Computed values

crystal; symmetry; system; functional; remark; work function [eV]
Fe7Ni3; -; (100) film, about 13 Å thick ({110} on the underlying cubic axes); HSE; -; 4.23
tetragonal Al3Co2Rh(110); P4/mmm; 8.2 Å thick film; r²SCAN; doubtful; 4.95
tetragonal InNi2Np2(100); P4/mbm; 3.5 Å thick film; HSEsol; not the ground state; 2.73
CGeV2 MAX phase(11-20); -; 5.9 Å thick film; r2SCAN+D3(BJ)-ATM; -; 4.17
rhombohedral Ba4InZn2(10-11); R-3m; 9.8 Å thick film; r2SCAN+SOC; -; 2.15
tetragonal AlSn2Ti5(101); I4/mcm; 11.5 Å thick film; r2SCAN+D3(BJ)-ATM; -; 3.87
hexagonal Ca2Ga6Y(10-10); P6/mmm; 6.3 Å thick film; DFT-LDA; -; 4.08
AgAu5Sc6; -; slab cut parallel to the (010) plane, parent-cubic {110} orientation, with a thickness of about 7 Å; mBEEF; -; 3.66